DFT results

non-crystalline InGaZnO4, O atom (neighbours Ga at 1.85 Å (which has 4 O), In at 2.09 Å (5 O), In at 2.23 Å (5 O); 2.83 Å from the defect) at an O vacancy (charge +2; the missing O was bonded to 3 In and 1 Ga; nearest metals In at 2.2 Å, Ga at 2.2 Å, In at 2.4 Å, In at 2.9 Å and Zn at 3.5 Å), 1 eV smearing, energy calibration from the experimental ZnO peak position by r2SCAN with half a core hole (remark: not checked against measurements; a learned potential made the glass) -> O K-edge absorption intensity at the top of peak 1 of 3 (as a cross section) 0.92 Mb, cross section at the 2nd of 3 maxima in the O K-edge NEXAFS 0.97 Mb, O K-edge XANES intensity at the top of peak 3 of 3 (as a cross section) 0.93 Mb